Calculated properties

* YAG (Y₃Al₅O₁₂), Ca incorporated on the Al sublattice (Ca_Al), site 16a, first coordination shell 6 × O, average site–O distance 1.92 Å: DFT (r2SCAN) Bader charge of the Ca atom in charge state +1 1.55 e, Bader charge of the Ca atom in charge state -1 1.53 e
* Si0.5Ge0.5(100)-(2×1), with one H on each dimer atom, etch step (*Ge)2(*SiH)Ge• + ClF3(g) → (*Ge)2(*SiH)GeF + ClF2(g) (the dangling bond taking F from ClF3), 1.22 nm² cell: r²SCAN+rVV10 (remark: its k-points omit Γ, so the gap may be too wide; one random arrangement of the alloy) calculated gap between the highest occupied and lowest unoccupied levels of the thin slab before reaction, including surface states 0.89 eV
* amorphous In-Zn oxide (In:Zn = 1:1), Zn atom (with a share of the trapped electrons; neighbours O at 1.87, 1.94 and 2.05 Å; nearest metal In at 2.71 Å; 2.23 Å from the defect) at an O vacancy (charge 0; the missing O was bonded to 1 In and 3 Zn; nearest metals In at 1.5 Å, Zn at 1.9 Å, Zn at 2.2 Å, Zn at 2.9 Å and Zn at 3.3 Å): r²SCAN ΔSCF (remark: not checked against measurements; a learned potential made the glass) Zn 2p binding energy relative to the average for zinc in the defect-free film -0.03 eV
* amorphous In-Ga-Zn oxide (In:Ga:Zn = 4:1:1), In atom (bonded to 5 O; 3.57 Å from the defect) at an O vacancy (charge +2; the missing O was bonded to 3 In and 1 Ga; nearest metals Ga at 2.3 Å, In at 2.6 Å, In at 2.6 Å, In at 2.6 Å and Zn at 2.7 Å): DFT (r2SCAN) (remark: not checked against measurements; a learned potential made the glass; without the cell's charged background, about 0.2 eV higher per unit of positive charge; with the core hole its sign may differ) In 1s XPS binding energy shift (initial-state approximation) referenced to the mean of all In sites in the defect-free film -0.01 eV, initial-state In 1s core-level binding energy shift relative to the same atom in the defect-free structure 0.04 eV
* H interstitial in an amorphous In-Zn mixed oxide (In:Zn = 1:5 by moles of metal), electron chemical potential at the CBM, ½H₂ as the reservoir: HISS (remark: a learned potential made the glass; not checked against measurements; some of its traps are shallow in r2SCAN, and may ionise in a larger cell) standard deviation of the site-dependent formation energy for the charge state q = -1 0.35 eV
* IrSi [Pnma, orthorhombic], interstitial Cl (Clᵢ) diffusion, highest-energy transition state for [010] diffusion, Cl with 3 Si and 2 Ir nearest neighbours, displaced host Si: DFT (r2SCAN) partial charge on chlorine from Bader analysis -0.88 e, V_Bader(Cl) 14.6 Å³
* zinc cluster containing 6 atoms, supported on silver(111), unreacted on the surface: DFT-PBEsol (remark: the same calculation in r2SCAN+rVV10 missed its lab check) flat-lying to heaped or upright conversion energy 0.07 eV
* zinc-blende CdS [F-43m], interstitial Pt, with the pure elements as reservoirs: r²SCAN with HSE06 band edges (remark: a lower state may be missing; not checked against measurements) energy of defect formation with the Fermi level at the gap centre 1.70 eV, q minimizing the formation energy E_f(q) at EF = Eg/2 above the VBM 0.00 e
* oxygen vacancy near the HfO₂/Ge(001) interface, 0.4 Å into the amorphous HfO2 from interface 1, the upper (001) face of Ge against HfO2, total charge +2, reaction: H in the O vacancy + H on a nearby anion → the vacancy + H2: DFT (r2SCAN) (remark: one path at one site in one model; only H's modes are counted; not checked against measurements) zero-point energy correction to the forward activation energy, with hydrogen -0.125 eV, zero-point energy correction to the forward activation energy, with deuterium -0.089 eV, zero-point energy correction to the reverse barrier for hydrogen -0.074 eV, ZPE correction to the reverse activation energy (D) -0.053 eV, ZPE(final state) − ZPE(initial state), H isotope -0.051 eV, zero-point energy contribution to ΔE of reaction, with deuterium -0.036 eV
* Ir(111), with a quarter layer of O in fcc hollows (2×2), C atom (in C4H11NSi; bonded to 3 H and C; one of 2 alike) of reacted SiH3(NEt2) (split into C4H11NSi (on Ir and O), OH (with O from the slab, with no bond to the surface) and H (on Ir)), coverage 0.98 per nm²: PBEsol ΔSCF on r²SCAN+rVV10 geometries (remark: its lab check passed, but had no case like this; other products may be lower; the hole is probably overscreened in this small cell) EB(C 1s) (EF = 0, calibrated to one experimental line) 284.63 eV
* Cl diffusion along the bcc-Mo Σ13 (510)[001] symmetrical tilt grain boundary: RPBE (remark: the same calculation in r2SCAN missed its lab check) Cl interstitial(cy) migration barrier along [001] 1.00 eV
* NbCl₅⁺ + C₂H₄ + 2e⁻ channel in electron ionization of gas-phase NbCl₅(C₂H₄): B2GP-PLYP-D3(BJ)//ωB97X-D3(BJ) (remark: not checked against measurements) 0 K thermochemical limit for the reaction 10.45 eV
* amorphous In-Ga oxide (In:Ga = 1:1), In atom (neighbours O at 2.06, 2.10, 2.15, 2.17 and 2.29 Å; nearest metal Ga at 2.96 Å; 3.76 Å from the defect) at an O vacancy (charge +2; the missing O was bonded to 3 Ga; nearest metals Ga at 2.0 Å, Ga at 2.2 Å, Ga at 2.3 Å, Ga at 3.2 Å and In at 3.5 Å): HSE06 on r²SCAN geometries (remark: such values missed their lab check, which had only other elements; a learned potential made the glass) C_Q (e²qQ/h) of ¹¹⁵In 192 MHz, ηQ 0.89
* adlayer of atomic Al on Al/Cu-terminated θ-CuAl2(101), 1.41 nm² surface supercell: rev-vdW-DF2 (remark: not checked against measurements; lies above a mixture of thinner and denser layers in rev-vdW-DF2) ΔEf per adsorbate at 6.4 nm^-2 vs. Al(s), mean -0.03 eV, ΔEf per adsorbate at 8.5 nm^-2 vs. Al(s), mean -0.03 eV, ΔEf per adsorbate at 10.7 nm^-2 vs. Al(s), mean -0.06 eV
* amorphous In-Ga-Zn-O (In:Ga:Zn = 1:3:6), Zn atom (bonded to 4 O; 2.27 Å from the defect) at interstitial H (charge -1; as a hydroxyl; nearest metals Zn at 2.3 Å, Zn at 2.4 Å, Ga at 2.6 Å, Zn at 2.6 Å and In at 3.0 Å): LAK on r²SCAN geometries (remark: such values missed their lab check; a learned potential made the glass; metals trap two of the electrons, and in HSE06 such forms are almost never as stable as charge +1; includes a lasting rearrangement of the glass) C_Q (e²qQ/h) of ⁶⁷Zn -27.4 MHz
* amorphous In-Ga-Zn-O (In:Ga:Zn = 2:3:1), Ga atom (bonded to 4 O; 2.87 Å from the defect) at an O vacancy with one H 2.6 Å away (charge -1; as H on metal; the missing O was bonded to 3 In; the metals nearest to the vacant site are In at 1.5 Å, In at 2.0 Å, In at 2.3 Å, Ga at 3.1 Å and Zn at 3.2 Å): DFT (r2SCAN) (remark: such values missed their lab check; a learned potential made the glass; metals trap two of the electrons, and in HSE06 such forms are almost never as stable as charge +1) C_Q(⁷¹Ga) -15.4 MHz, ηQ 0.43
* ordered Hf₀.₅Zr₀.₅O₂ [Pc, monoclinic], Al–W complex (Al_Hf–W_Hf), polar orthorhombic phase, Hf and Zr in alternate (001) planes, charge -1, spin 1, about C1 symmetry, nucleus: O with 1 W at 1.98 Å and 2 Zr at 2.03 to 2.12 Å, 1.98 Å from the atom with the most spin: r²SCAN on HSE06 geometries ¹⁷O CQ -2.40 MHz, atomic spin population (Voronoi partitioning) 0.071 electrons
* gaseous MnCp(CO)(SMe2), name: carbonyl(cyclopentadienyl)(dimethyl sulfide)manganese: PBE0-D3(BJ)//ωB97X-D3(BJ) (remark: not checked against measurements) vertical ionization potential 5.95 eV
* amorphous SiO2 with 4.1 OH per nm², band of the antisymmetric Mo-Cl stretch of Cl bonded to Mo (one mode per cell) at the reacting site before the step O-H* + (O)2MoCl3* → (O)3MoCl2* + HCl (earlier: MoCl5 binds at O-H and loses Cl as HCl, then the grafted group loses Cl as HCl to another O-H), 1.5 nm² cell: r²SCAN+rVV10 (remark: one small patch, and a learned potential made the glass) avg. bond length (stretching bonds) 2.330 angstrom
* the gas-phase dissociation SnH(NMe2)2 → Sn(NMe2)2 + H: CCSD(T)//ωB97X-D3(BJ) (remark: not checked against measurements) bond dissociation energy D_0 1.11 eV
* the reaction AlH3(N(CH3)3)* → AlH2(N(CH3)3)* + H* on Al-terminated Al3Ti(110) precovered with 7.1 Br per nm², 1.4 nm² cell: r²SCAN+rVV10//rev-vdW-DF2 (remark: the same calculation in rev-vdW-DF2 missed its lab check on clean surfaces' barriers; the layer has a lower arrangement that the search missed; the surface itself rearranges; the layer rearranges into a higher form than its reference, and a lower one may exist; the search may have missed a lower arrangement of the layer; may include a further rebuilding of the surface; it binds differently on the clean surface) ΔETS relative to the clean surface (gas-phase reference for both) 0.49 eV
* reactant complex (RC) of the protolysis Sn(OH)₃Cl(g) + H₂O(g) → Sn(OH)₄(g) + HCl(g), multiplicity: singlet: r²SCAN-D4//ωB97X-D3(BJ) (remark: not checked against measurements) enthalpy relative to the separated reactants at 298 K -55.7 kJ/mol
* amorphous ZrF₄ (a-ZrF₄), reaction Zr(NMe2)2* + F* + Ga(NMe2)3(g) → Zr(NMe2)3* + GaF(NMe2)2(g) at a top Zr atom (originally bonded to 6 F), surface unit cell of 1.39 nm²: r²SCAN+rVV10 (remark: not checked against measurements; a state may be metastable; one site of one small amorphous model) reaction energy of the ligand's uptake 0.57 eV
* Zn on Si's site near the interface of amorphous SiO2 on amorphous InGaZnO4, 1.0 Å into the amorphous SiO2 from interface 1, at a site bonded to 4 O: hybrid DFT (HSE06) (remark: one site in one model; includes a wider rearrangement of the stack; involves a charge at which the stack's own anions bond to each other; not converged with the cell's size; this method missed its lab check) trap energy ET − EV for the +2/+1 transition, with respect to the a-InGaZnO₄ valence band 1.09 eV, thermodynamic transition level (+2/+1), energy below the conduction band minimum of amorphous InGaZnO₄ 1.53 eV, trap energy ET − EV for the +2/+1 transition, with respect to the a-SiO₂ valence band 1.54 eV, thermodynamic transition level (+2/+1), energy below the conduction band minimum of amorphous SiO₂ 5.93 eV, trap energy ET − EV for the +1/-2 transition, with respect to the a-InGaZnO₄ valence band 1.60 eV, thermodynamic transition level (+1/-2), energy below the conduction band minimum of amorphous InGaZnO₄ 1.02 eV